Computed values

compound	space group	case	method	remark	result
amorphous In-Ga oxide (In:Ga = 1:1)	-	O atom (bonded to 3 In and 1 Ga; 3.36 Å from the defect) at an O vacancy (charge +2; the missing O was bonded to 2 In and 1 Ga; nearest metals In at 2.2 Å, In at 2.2 Å, Ga at 2.3 Å, Ga at 3.5 Å and Ga at 3.5 Å)	r2SCAN meta-GGA	not checked against measurements; a learned potential made the glass; without the cell's charged background, about 0.2 eV higher per unit of positive charge; with the core hole its sign may differ	initial-state O 1s binding-energy shift (relative to its element's mean in the defect-free film) 0.64 eV; initial-state O 1s binding-energy shift (relative to the same atom without the defect) 0.04 eV
aluminium nitride	No. 186	substitutional Si on the Al site at the (11-20) prismatic stacking fault, fault vector 1/2[1-101], defect charge q = +1	r2SCAN meta-GGA	not checked against measurements	segregation energy (on the site nearest the fault plane, negative if bound) 0.093 eV; segregation energy (on the lowest site near the fault, negative if bound) -0.173 eV
HfO2:Ca (3.12 cat%) in the monoclinic P21/c phase with compensating V_O on 1.56% of sites	-	ε_xx = ε_yy = -1% referred to the polar phase's (001) plane, this phase's own lowest-energy orientation, one SQS realization, Hf31CaO63	GGA-PBEsol	not checked against measurements	mean static permittivity (at fixed strain) 17.5; static permittivity normal to the film (at fixed strain, with its long axis along the film's normal and its twofold axis in the film's plane) 15.0; mean optical permittivity 4.92; lowest principal static permittivity (at fixed strain) 14.7; middle principal static permittivity (at fixed strain) 18.7; highest principal static permittivity (at fixed strain) 19.3
gas-phase dissociation Ta(OMe)2 → Ta(OMe) + OCH3	-	-	CCSD(T)//ωB97X-D3(BJ)	not checked against measurements; a ground state's spin is unsure; spin-contaminated	bond dissociation energy at 0 K 5.47 eV
amorphous In-Ga-Zn oxide (In:Ga:Zn = 1:3:6)	-	metal with a share of the trapped electrons at an O vacancy (charge 0)	r2SCAN ΔSCF	not checked against measurements; a learned potential made the glass; some sites may ionize in a larger cell; some sites include a lasting rearrangement of the glass	core-level Ga 2p binding-energy shift (relative to its element's mean in the defect-free film, mean over 19 sites where that is Ga) -0.27 eV; core-level Ga 2p binding-energy shift (relative to its element's mean in the defect-free film, lowest of 19 sites where that is Ga) -0.91 eV; core-level Ga 2p binding-energy shift (relative to its element's mean in the defect-free film, highest of 19 sites where that is Ga) 0.69 eV; scatter (1σ) of the core-level Ga 2p binding-energy shift (over 19 sites where that is Ga) 0.35 eV
amorphous phase of In-Ga-Zn-O with 3:1:2 cation stoichiometry	-	O atom (bonded to 1 In, 1 Ga and 1 Zn at 1.83 to 2.30 Å), quenched, defect-free, sample ID 6	LAK on r2SCAN geometries	such values missed their lab check; a learned potential made the glass	quadrupole coupling C_Q of ¹⁷O 2.59 MHz
the reaction MoF5* + Zn* → MoF4* + ZnF* on Mo(110)	-	-	rev-vdW-DF2	this method missed its lab check; only an estimate, as no saddle converged	activation barrier from the separately adsorbed reactants 0.38 eV
titanium disilicide	No. 70	Ga at the Ti position, rich limits from the elemental reference phases or the onset of spontaneous vacancy formation, neglecting secondary compound phases	optB86b-vdW on r2SCAN geometries	not checked against measurements	solution energy (Ti-rich, Ga from bulk Ga) 3.84 eV; solution energy (Si-rich, Ga from bulk Ga) 2.19 eV